Simulation summary

* Pd$_{3}$In (space group Pm$\bar{3}$m, No. 221), uniaxial [110] strain of +1.6%: SevenNet-0 (machine-learned potential) strain energy per atom 1.236 meV atom⁻¹, uniaxial stress σ (positive in tension) 1.449 GPa
* Hf3N4 (space group C2/m), -2.25% biaxial strain in the (001) plane, other dimensions held: vdW-DF2 strain energy per atom 20.29 meV atom⁻¹, average of the two in-plane principal stresses (tension taken as positive) -10.81 GPa
* InAl$_{2}$P$_{3}$ (space group P3m1, No. 156), +1% isotropic strain within the (0001) plane: PET-MAD-S 1.6 (machine-learned potential) strain energy per atom 2.148 meV atom⁻¹, average of the two in-plane principal stresses (tension taken as positive) 1.547 GPa
* chalcopyrite AgAlS$_{2}$, uniaxial [001] strain of +2%: vdW-DF-C09 strain energy per atom 0.663 meV atom⁻¹, uniaxial stress σ (positive in tension) 0.523 GPa
* In$_{5}$NP$_{2}$As$_{2}$ (space group R3m, No. 160), (0001)-plane biaxial strain: -2.4%, cell clamped out of plane: MACE-MPA-0 (machine-learned potential) strain energy per atom 14.69 meV atom⁻¹, average of the two in-plane principal stresses (tension taken as positive) -4.040 GPa
* PbS2 (space group I4/mcm), +1.2% uniaxial strain along [100]: r2SCAN+SOC strain energy per atom 0.347 meV atom⁻¹, uniaxial stress σ (positive in tension) 0.391 GPa
* Ti$_{6}$N (space group P$\bar{3}$1m, No. 162), +0.5% isotropic strain within the (0001) plane: GFN1-xTB (tight binding) strain energy per atom 0.743 meV atom⁻¹, average of the two in-plane principal stresses (tension taken as positive) 1.395 GPa
* ordered Sc$_{0.5}$In$_{0.25}$Al$_{0.25}$N (space group C2/m, No. 12), uniaxial [100] strain of -2.4%: DFT (PBEsol) strain energy per atom 7.311 meV atom⁻¹, uniaxial stress σ (positive in tension) -8.815 GPa
* PbCdSn$_{2}$Te$_{4}$ (space group P2/m, No. 10), uniaxial [001] strain of -2.4%: DFT (r2SCAN) strain energy per atom 2.795 meV atom⁻¹, uniaxial stress σ (positive in tension) -1.147 GPa
* tetragonal BaO2 (space group I4/mmm), -3% biaxial strain in the (110) plane: DFT (r2SCAN) strain energy per atom 18.50 meV atom⁻¹, average of the two in-plane principal stresses (tension taken as positive) -6.069 GPa
* KAgF2 (space group P63/mmc), -3% biaxial strain in the (11-20) plane: vdW-DF-cx strain energy per atom 5.388 meV atom⁻¹, average of the two in-plane principal stresses (tension taken as positive) -1.737 GPa
* NbVO5 (space group Pmn21), +0.8% biaxial strain in the (001) plane: DFT (PBEsol) strain energy per atom 0.879 meV atom⁻¹, average of the two in-plane principal stresses (tension taken as positive) 1.334 GPa
* InGaN2 (space group R-3m), +1.6% biaxial strain in the (10-10) plane: DFT (r2SCAN) strain energy per atom 6.153 meV atom⁻¹, average of the two in-plane principal stresses (tension taken as positive) 5.617 GPa
* MgTe (space group F-43m), +0.8% uniaxial strain along [001]: PET-OMat-S (machine-learned potential) strain energy per atom 0.111 meV atom⁻¹, uniaxial stress σ (positive in tension) 0.115 GPa
* CsInW$_{2}$O$_{8}$ (space group P$\bar{3}$m1, No. 164), -3% isotropic strain within the (10$\bar{1}$0) plane: WC strain energy per atom 5.497 meV atom⁻¹, average of the two in-plane principal stresses (tension taken as positive) -1.498 GPa
* ordered Ge$_{0.25}$Sn$_{0.625}$Si$_{0.125}$ (space group Cmm2, No. 35), -1.5% isotropic strain within the (001) plane: SevenNet-0 (machine-learned potential) strain energy per atom 3.173 meV atom⁻¹, average of the two in-plane principal stresses (tension taken as positive) -1.048 GPa